Computed values

Q: What does HSE give for a Si vacancy near the interface of SiO2 on Si(110) (2.9 Å into the Si from interface 1, at a site bonded to 4 Si) (remark: one site in one model; this method missed its lab check)?
A: The vertical level above valence band of Si (charge 0 to -1) is 0.88 eV, the relaxation energy after the vertical transition (charge 0 to -1) is 0.20 eV, the vertical level above valence band of Si (charge -1 to 0) is 0.51 eV, the relaxation energy after the vertical transition (charge -1 to 0) is 0.17 eV and the mass-weighted displacement ΔQ between the charge states (0/-1) is 2.4 amu^½ Å.

Q: What does HSE give for interstitial H near the Si3N4/Si(001) interface (depth 7.2 Å in Si (interface 1), bonded to 2 Si in charge state +1 and to 1 Si in charge state -1) (remark: one site in one model; a metastable level; this method missed its lab check)?
A: The vertical level above valence band of Si (charge +1 to 0) is 1.04 eV, the relaxation energy after the vertical transition (charge +1 to 0) is 0.10 eV, the vertical level above valence band of Si (charge 0 to +1) is 0.84 eV, the relaxation energy after the vertical transition (charge 0 to +1) is 0.10 eV and the mass-weighted displacement ΔQ between the charge states (+1/0) is 1.0 amu^½ Å.

Task: estimate the HSE result for interstitial H near the Si4O5N2/Si(001) interface (depth 8.2 Å in Si (interface 2), bonded to 2 Si in charge state +1 and to 1 Si in charge state -1) (remark: one site in one model; a metastable level; this method missed its lab check; includes rebonding).
Answer: vertical level above valence band of Si (charge -1 to 0) 0.39 eV, relaxation energy after the vertical transition (charge -1 to 0) 0.37 eV and mass-weighted displacement ΔQ between the charge states (0/-1) 4.9 amu^½ Å

Task: estimate the HSE result for an O vacancy near the interface of HfO2/SiO2 on Si(110) (1.0 Å into the amorphous SiO2 from interface 2, the first interface of SiO2 with HfO2, at a site bonded to 2 Hf + 1 Si) (remark: one site in one model; one charge is only metastable; this method missed its lab check; includes rebonding).
Answer: vertical level above valence band of Si (charge +1 to 0) 1.33 eV, relaxation energy after the vertical transition (charge +1 to 0) 1.70 eV and mass-weighted displacement ΔQ between the charge states (+1/0) 10.6 amu^½ Å